Calculated properties

According to MACE-MPA-0+D3(BJ) (machine-learned potential), Si substituting for Al (site 4 of 4) in Al4TeSe2S [P3m1] (under +0.75% of biaxial strain in the (0001) plane (on the ordered crystal's own axes), 1 in 16) has a substitution energy of 1.0 eV.

According to r²SCAN, tetragonal HfZrO₄ [I4₁/a] (remark: doubtful) has a hole mass (harmonic mean over directions) of 1.262 m_e.

At the PBE+D3(BJ) level, cubic NaAg₃F₄ [Pm3̄m] (remark: doubtful: it includes the strain energy of another functional's geometry) shows a formation energy of -1.3 eV per atom.

At the PBE+D3 level, orthorhombic Na₂LiGaAs₂ (110) [Cmce] (thickness t = 13.9 Å) shows an ionization energy of 3.9 eV.

At the GGA-PBE level, the (010) surface of Ag2Se [Cmcm] (7.8 Å film) shows an electron affinity of 4.0 eV.

At the GGA-PBEsol level, monoclinic MgZnGe₂O₆ [Cm] (remark: doubtful) shows a hole mass (harmonic mean over directions) of 1.917 m_e.

At the GGA-PBE level, corundum-type In₂O₃ (0001) [R3̄c] (thickness t = 4.8 Å) (remark: doubtful: it includes the strain energy of another functional's geometry) shows a surface energy of 1.1 J/m².

At the HSE06@PBE level, neutral Mg on the Zn site in orthorhombic MgZnF₄ [Cmmm] (simulation box of 24 atoms) shows a computed widest gap near the Fermi level of 7.918 eV and a computed gap between filled and empty levels of 7.918 eV.